Calculated properties

Compound	Space group	Case	Method	Result
tetragonal WIr8	#139	(001) slab, 7.7 Å slab	PBEsol	density of states N(E) averaged over approximately E_F ± 0.2 eV 1.248 states/eV per atom
beta-diniobium carbide	-	(10-10) slab, 10.9 Å slab	r2SCAN+SOC	density of states N(E) averaged over approximately E_F ± 0.2 eV 0.531 states/eV per atom
hexagonal TaVB4	#191	(11-20) slab, 9.1 Å slab	optPBE-vdW	density of states N(E) averaged over approximately E_F ± 0.2 eV 0.389 states/eV per atom
orthorhombic CrIr	#65	(100) slab, 5.7 Å slab	PBEsol	density of states N(E) averaged over approximately E_F ± 0.2 eV 1.215 states/eV per atom; electron spin polarization in an energy window around E_F 6.15 %; maximum spin magnetic moment on a single atom 1.250 μB
orthorhombic Sc3Se2S	#71	(001) slab, 22.8 Å slab	PBEsol	density of states N(E) averaged over approximately E_F ± 0.2 eV 0.511 states/eV per atom
tetragonal Nb4Mo	#87	(110) slab, 15.4 Å slab	mBEEF	density of states N(E) averaged over approximately E_F ± 0.2 eV 1.018 states/eV per atom
hexagonal TaW2MoN4	#187	(11-20) slab, 5.7 Å slab	PBEsol	density of states N(E) averaged over approximately E_F ± 0.2 eV 0.568 states/eV per atom
hexagonal Y3CuAl5	#189	-	r2SCAN+D3(BJ)-ATM	density of states N(E) averaged over approximately E_F ± 0.2 eV 0.382 states/eV per atom
orthorhombic NbPtSi	#62	(010) slab, 9.5 Å slab	r2SCAN	density of states N(E) averaged over approximately E_F ± 0.2 eV 0.674 states/eV per atom
In3Se2	Fdd2	(100) surface, 9.1 Å film	HSEsol	density of states N(E) averaged over approximately E_F ± 0.2 eV 0.305 states/eV per atom
MnFeCoPd	P4mm	(110) surface, 7.7 Å film	BLYP	density of states N(E) averaged over approximately E_F ± 0.2 eV 0.920 states/eV per atom; electron spin polarization in an energy window around E_F -23.37 %; maximum spin magnetic moment on a single atom 3.908 μB
tetragonal TaIrNiZn	#119	(100) slab, 7.8 Å slab	PBEsol	density of states N(E) averaged over approximately E_F ± 0.2 eV 0.717 states/eV per atom
tetragonal ScRh2Si2	#139	-	LDA	density of states N(E) averaged over approximately E_F ± 0.2 eV 0.416 states/eV per atom
tetragonal Zr4RhGa	#97	-	r2SCAN	density of states N(E) averaged over approximately E_F ± 0.2 eV 0.777 states/eV per atom
hexagonal YNi2Ga	#194	-	PBEsol	density of states N(E) averaged over approximately E_F ± 0.2 eV 0.565 states/eV per atom; shear modulus (VRH average) 46.74 GPa; Young's modulus (Voigt–Reuss–Hill average) 121.9 GPa; C11 209.1 GPa; C12 99.94 GPa; C13 58.81 GPa
SrCaAuAl	Amm2	(110) surface, 7.8 Å film	PBEsol	density of states N(E) averaged over approximately E_F ± 0.2 eV 0.750 states/eV per atom
trigonal NbTi2SiC4	#156	(11-20) slab, 8.1 Å slab	r2SCAN	density of states N(E) averaged over approximately E_F ± 0.2 eV 0.317 states/eV per atom
Zr2VCo3	P63/mmc	(10-10) surface, 13.0 Å film	PBEsol	density of states N(E) averaged over approximately E_F ± 0.2 eV 1.240 states/eV per atom
BaRh2Sb	R-3m	(11-20) surface, 4.5 Å film	r2SCAN+rVV10+SOC	density of states N(E) averaged over approximately E_F ± 0.2 eV 0.858 states/eV per atom
hexagonal ScAuSn	#186	(10-10) slab, 11.8 Å slab	r2SCAN	density of states N(E) averaged over approximately E_F ± 0.2 eV 0.403 states/eV per atom
tetragonal Ti4FePd3	#123	(110) slab, 6.0 Å slab	HSE06	density of states N(E) averaged over approximately E_F ± 0.2 eV 0.458 states/eV per atom
Ag5SnSe6	C2/m	(010) surface, 11.6 Å film	HSE06	density of states N(E) averaged over approximately E_F ± 0.2 eV 0.409 states/eV per atom
monoclinic MnTa2S6	#12	isolated sheet, thickness 1 layer	LDA	density of states N(E) averaged over approximately E_F ± 0.2 eV 0.336 states/eV per atom; electron spin polarization in an energy window around E_F -57.59 %; maximum spin magnetic moment on a single atom 1.449 μB
tetragonal Ta3Te2	#139	isolated sheet, layer count 2	LDA	density of states N(E) averaged over approximately E_F ± 0.2 eV 0.472 states/eV per atom
tetragonal Hf2PdCu	#123	(110) slab, 4.6 Å slab	r2SCAN	density of states N(E) averaged over approximately E_F ± 0.2 eV 1.448 states/eV per atom
Co5Ni	P-62m	(10-10) surface, 14.8 Å film	r2SCAN	density of states N(E) averaged over approximately E_F ± 0.2 eV 0.787 states/eV per atom; electron spin polarization in an energy window around E_F -66.02 %; maximum spin magnetic moment on a single atom 2.117 μB
hexagonal WNi2	#191	(10-10) slab, 10.5 Å slab	r2SCAN	density of states N(E) averaged over approximately E_F ± 0.2 eV 0.877 states/eV per atom
hexagonal Sc3RhAl3Sn2	#189	(10-10) slab, 6.0 Å slab	HISS	density of states N(E) averaged over approximately E_F ± 0.2 eV 0.423 states/eV per atom
trigonal V2W	#164	-	LDA	density of states N(E) averaged over approximately E_F ± 0.2 eV 1.230 states/eV per atom; average band velocity magnitude at E_F 3.413 10⁵ m/s
Mg2Eu	-	(10-10)-cut slab, thickness t ≈ 11 Å	r2SCAN	density of states N(E) averaged over approximately E_F ± 0.2 eV 0.879 states/eV per atom; electron spin polarization in an energy window around E_F 28.33 %; maximum spin magnetic moment on a single atom 7.216 μB
hexagonal CoPd	#187	(11-20) slab, 4.0 Å slab	PBEsol	density of states N(E) averaged over approximately E_F ± 0.2 eV 1.335 states/eV per atom; maximum spin magnetic moment on a single atom 2.131 μB
Zr2Pt2Ga	C2/c	(100) surface, 13.3 Å film	r2SCAN+SOC	density of states N(E) averaged over approximately E_F ± 0.2 eV 0.705 states/eV per atom